First-principles data

MoOCl4 adsorbed on TiN(111), with a full layer of NH in the places of the next N (0.93 nm² cell) was studied in r2SCAN+rVV10 (remark: crowded by its periodic images; the adsorbed molecule is an ion), where its adsorption-induced change in cell dipole moment, positive with the positive end outward equals -1.54 e Å, its ΔWF upon adsorption equals 3.00 eV, its zero-point correction to the adsorption energy, ΔE$_{ZPE}$ equals 0.00 eV and its harmonic adsorption entropy at 250 °C and 1 bar equals -168 J/(mol K).
The reaction O-[C6H11]* + MoO2Cl2 → O-MoOCl2(O[C6H11])* at a full inhibitor layer of 3-hexyne (bound by hexyne + H* → C6H11*; 2.5 per nm²), less one molecule per cell, on a-HfO$_2$ slab with 6.7 surface OH per nm² (1.19 nm² cell) was studied in rev-vdW-DF2//r2SCAN+rVV10 (remark: not checked against measurements; one patch of a glass that a learned potential made), where its ΔE$_{rxn}$ (separated reactants → adsorbed products) equals -0.64 eV.
The reaction Hf(NMe2)4 → C8H23HfN4* + H* (by C-H scission; Hf(NMe2)4 = tetrakis(dimethylamido)hafnium) at a full inhibitor layer of butyltrihydroxysilane (bound by Si(nBu)(OH)3 → SiC4H11O3* + ½ H2; 5.4 per nm²), less one molecule per cell, on W(110) (clean surface) (1.48 nm² cell, gas at 10 Pa) was studied in transition-state theory on rev-vdW-DF2//r2SCAN+rVV10 (remark: not checked against measurements; from a constrained structure, not a true saddle; the reference layer relaxed to a lower form; with estimated vibrations), where its log10(k/s⁻¹) from the adsorbed state at 250 °C equals -41.3.
Within transition-state theory on ωB97M-V//r2SCAN+rVV10, bis(N,N'-diisopropylacetamidinato)manganese adsorbed on a full inhibitor layer of (dimethylamino)trimethylsilane (bound by SiMe3(NMe2) + H* → SiC3H9* + C2H7N; 2.8 per nm²) on a-SiO$_2$ slab with 4.1 surface OH per nm² (1.45 nm² cell) (remark: not checked against measurements; one patch of a glass that a learned potential made; the slab has a lower form; with estimated vibrations) is found to have a k$_B$ T² d ln k$_{des}$/dT for molecular desorption at 250 °C of 0.96 eV, a lg(k$_{des}$/s⁻¹), molecular desorption, T = 150 °C of 8.5, a lg(k$_{des}$/s⁻¹), molecular desorption, T = 250 °C of 10.7 and a lg(k$_{des}$/s⁻¹), molecular desorption, T = 350 °C of 12.2.
Within transition-state theory on rev-vdW-DF2//r2SCAN+rVV10, the reaction Ru(tmm)(CO)3 → Ru(tmm)(CO)2* + CO* (Ru(tmm)(CO)3 = tricarbonyl(trimethylenemethane)ruthenium) at a full inhibitor layer of (dimethylamino)trimethylsilane (bound by SiMe3(NMe2) → SiC5H14N* + ½ H2; 1.9 per nm²) on Ru(0001) (clean surface) (1.57 nm² cell, gas at 10 Pa) (remark: not checked against measurements; from a constrained structure, not a true saddle; the inhibitors move aside, over an unknown barrier; the inhibitors turn to a higher form, which may not be needed; the top may be a constrained point on the way into the layer; with estimated vibrations) is found to have an Arrhenius activation energy referenced to the adsorbed state at 250 °C of 1.35 eV and a log10(k/s⁻¹) from the adsorbed state at 250 °C of -0.9.
Within rev-vdW-DF2//r2SCAN+rVV10, the reaction [C4H9S]* + MoO2Cl2 → Cl* + [C4H9S]MoO2Cl at a full inhibitor layer of butanethiol (bound by BuSH → C4H9S* + ½ H2; 5.6 per nm²) on Cu(110) (clean surface) (1.08 nm² cell) (remark: not checked against measurements; a lower path may exist; the top may be a constrained point on the way into the layer) is found to have a transition-state level, with the zero of energy at the separated reactants of 2.27 eV.
Within RPBE//r2SCAN+rVV10, the reaction 2 SiC4H11O3* → Si2C4H13O6* + C4H9* at a full inhibitor layer of butyltrihydroxysilane (bound by Si(nBu)(OH)3 → SiC4H11O3* + ½ H2; 5.2 per nm²) on bare Mo(110) (1.54 nm² cell) (remark: r2SCAN+rVV10 missed its lab check on layers' densities and losses; from a constrained structure, not a true saddle) is found to have an activation barrier of 2.13 eV.